Simulation summary

## AlHMe2 adsorbed on bare TiN(100), coverage 0.86 per nm², intact
r²SCAN+rVV10 results
shortest bond length between an H atom of the adsorbate and an Ti atom of the surface: 1.95 Å
shortest bond length between an Al atom of the adsorbate and an N atom of the surface: 1.92 Å
largest Δr(Al–H) upon adsorption: 0.085 Å
largest Δr(Al–C) upon adsorption: 0.037 Å